Ce2PdIn8 in P4/mmm by r2SCAN meta-GGA => maximum spin moment within an atomic sphere 0.97 μ_B
CuMn5O24P6 in P1 by r²SCAN+U => formation energy per atom -2.17 eV per atom
ZrS2 (zirconium(IV) sulfide) in P2_1/m by r2SCAN meta-GGA => effective mass of electrons at an angle of 4° to the crystallographic c axis 0.22 mₑ, electron mass in a direction 4° away from the perpendicular to the b–c plane 1.4 mₑ, effective mass of electrons along the crystallographic b axis 1.5 mₑ
BiCa in P4/mmm by r²SCAN+rVV10 => N(E_F) 0.32 per eV per atom
MnNb3O6 in C2/m by r²SCAN+U => elastic modulus c46 31.9 GPa
PdPt5Cu4 in P4/mmm by r2SCAN meta-GGA => Re(ε) at 633 nm -14, optical dielectric constant (imaginary part, 633 nm) 18
In3Mg3Pt in P6_3/mmc by r2SCAN meta-GGA => Pt 5d PDOS per atom integrated over occupied states 9.3, E_F-referenced center of mass of the occupied Pt 5d partial DOS -3.84 eV, In 5s PDOS per atom integrated over occupied states 1.3, E_F-referenced center of mass of the occupied In 5s partial DOS -5.47 eV, In 5p PDOS per atom integrated over occupied states 2.4, E_F-referenced center of mass of the occupied In 5p partial DOS -3.19 eV
BaIn12Ir6 in R-3m by r2SCAN meta-GGA => R at λ = 450 nm 46 %, R at λ = 550 nm 51 %, R at λ = 633 nm 53 %, R at λ = 650 nm 53 %
Ag5Ca6Sb in Immm by r2SCAN meta-GGA => bulk modulus 42 GPa
Ba3ZnNb2O9 in P-3m1 by r2SCAN meta-GGA => bulk modulus 148 GPa
Al2AsSb in I-42d by r²SCAN+rVV10 => formation energy per atom -0.40 eV per atom
O6Pa2Y in Immm by r2SCAN meta-GGA => first-neighbor distance r(Pa–O) 2.29 Å, first-neighbor distance r(Y–O) 2.37 Å